First-principles data

crystal	space group	system	theory	remark	energy of substitution [eV]
SrAl4O7	C2/c, no. 15	H incorporated on the O sublattice (H_O) (site 1 of 4), sublattice concentration 1/28	r2SCAN+D3(BJ)	-	7.75
CaLa5	P4/mmm	Hf substituting for Ca, 1 in 4	DFT-HSE06	-	1.26
GeBi4STe6	P-3m1, no. 164	Sb incorporated on the Bi sublattice (Sb_Bi) (next to 6 Te), sublattice concentration 1/12	r2SCAN+rVV10	-	0.30
In2GaBAs4	Pmm2, no. 25	N incorporated on the As sublattice (N_As) (next to 2 B), sublattice concentration 1/16	vdW-DF2	doubtful: it includes the strain energy of another functional's geometry	-1.43
Nb2Tl5S4Br9	C2/m, no. 12	In incorporated on the Tl sublattice (In_Tl) (6-fold site), sublattice concentration 1/10	DFT-PBEsol	-	0.41
ordered TiNiGe0.75Si1.25	Pm, no. 6	Pt incorporated on the Ni sublattice (Pt_Ni) (site 1 of 4), sublattice concentration 1/8	DFT-PBEsol	-	-0.37
MgTa3B8	P6/mmm	Ag substituting for Mg, 1 in 4	DFT-r2SCAN	doubtful	2.69
wurtz-stannite Ag2CdSiS4	-	Bi incorporated on the S sublattice (Bi_S) (site 1 of 3), sublattice concentration 1/16	DFT-r2SCAN	-	2.59
Ag2ZnGeTe4	I-42m, no. 121	I incorporated on the Te sublattice (I_Te), sublattice concentration 1/16	DFT (LDA)	doubtful: it includes the strain energy of another functional's geometry	-0.53
brownmillerite Sr2In2O5	-	Al incorporated on the In sublattice (Al_In) (6-fold site), sublattice concentration 1/8	SevenNet-0 (machine-learned potential)	-	-3.26
Sr2ScSbO6	C2/m, no. 12	Bi incorporated on the Sb sublattice (Bi_Sb), sublattice concentration 1/4	DFT-PBEsol	-	2.77
K2NiF4-type Ca2SiO4	-	Pd incorporated on the Si sublattice (Pd_Si), sublattice concentration 1/5	DFT-HSE06	-	8.45
VIr2Co	P4/mmm, no. 123	Ti incorporated on the vanadium sublattice (Ti_V), sublattice concentration 1/8	MACE-MPA-0 (machine-learned potential)	-	-0.85
ZrGaSe	P4/nmm	P substituting for Se, 1 in 8	DFT-PBEsol	-	0.62
SrGa4O7	C2/c, no. 15	Sn incorporated on the Ga sublattice (Sn_Ga) (site 1 of 2), sublattice concentration 1/8	DFT-PBEsol	-	2.18
layered LiNbO2	-	Na incorporated on the Nb sublattice (Na_Nb), sublattice concentration 1/8	AM05	doubtful: it includes the strain energy of another functional's geometry	3.54